[hybrid DFT (HSE06)] monoclinic sodium copper silver chloride NaCu2Ag3Cl6 (C2) (remark: doubtful: it includes the strain energy of another functional's geometry): mixing energy relative to CuAgCl2 and NaAgCl2 in the P-4m2 structure = -1.642 meV/atom